{"formula": "surface-chlorinated monoclinic HfO2(-111) (Cl coverage: 9.2 atoms/nm²)", "case": "reaction HfH2* + Cl* + H2(g) → HfH3* + HCl(g) at a top Hf atom (originally bonded to 4 O and 3 Cl), cell area 1.31 nm²", "xc": "RPBE//r2SCAN+rVV10", "remark": "not checked against measurements; includes the strain of a crowded layer; may include a rearrangement of the surface", "ligand-uptake reaction energy [eV]": 0.44}
{"formula": "amorphous AlF3", "case": "reaction Al* + F* + HCl(g) → AlCl* + HF(g) at a top Al atom (originally bonded to 5 F), 1.39 nm² cell", "xc": "r2SCAN+rVV10", "remark": "not checked against measurements; one site of one small amorphous model", "ligand-uptake reaction energy [eV]": 0.33}